Simulation summary

Within hybrid DFT (HSE06), a (001)-cut slab of Zn3Hf2 (t ≈ 8 Å, outermost Zn atoms replaced with In) is found to have a WF of 4.27 eV.
Within PBEsol+DMFT, CoPt2Al (space group P4/mmm) is found to have a largest long-lived d-shell local moment in the paramagnetic state of 1.383 μ_B and a largest instantaneous d-shell moment m_inst of 1.777 μ_B.
Within hybrid DFT (HSE06), a (11-20) slab of Ni2PdCo (space group No. 187) (d_slab = 6.4 Å) (remark: doubtful: the run may have ended in a false, metastable or unconverged electronic or spin state) is found to have a WF of 4.31 eV.
The neutral point defect Va_S (site 3 of 3) in Pb7S5Se2 (space group No. 139) (relative to the pure elements, supercell of 28 atoms) was studied in DFT (LDA), where its formation energy equals 2.32 eV.
Within hybrid DFT (HSE06), the neutral point defect Zn_Sn (4-fold site) in Sn2Zn2Ca (space group No. 129) (30 atoms per supercell) is found to have an electronic density of states near the Fermi level (within about 0.4 eV) of 0.200 states/eV per atom.
CoFe4Mn4 (space group No. 139) was studied in PBEsol+DMFT, where its largest long-lived d-shell local moment in the paramagnetic state equals 1.631 μ_B and its largest instantaneous d-shell moment m_inst equals 2.520 μ_B.
In6Al2As7Sb (space group P3m1) was studied in DFT (r2SCAN), where its lattice constant a equals 4.268 angstrom and its c-axis length equals 28.23 angstrom.
Al2NiCo5Nb4 (space group No. 38) was studied in r2SCAN+rVV10 (remark: doubtful: the cell and its end members may not have kept one structure), where its ΔE_mix vs. P63/mmc Nb2Co3Al and P63/mmc Nb2Ni3Al equals -3.791 meV atom⁻¹.
Within GW (G0W0 from r2SCAN), Al2CaO4 (space group No. 11) is found to have a calculated width of the largest electronic gap close to EF of 7.550 eV and a calculated energy separation between the highest filled and lowest empty states of 7.550 eV.
Within hybrid DFT (HSE06), a (11-20) slab of GaZnPdCa (space group No. 160) (d_slab = 4.3 Å) (remark: doubtful) is found to have an electronic density of states near the Fermi level (within about 0.2 eV) of 0.441 states/eV per atom.
The (010) surface of ZrTi5C6 (space group C2/m) (4.6 Å film) was studied in DFT (PBEsol), where its WF equals 4.13 eV.
A neutral N vacancy (site 4 of 6) in Sc3AlN4 (space group P2/m) (32-atom cell) was studied in hybrid DFT (HSE06), where its calculated energy separation between the highest filled and lowest empty states equals 0.000 eV.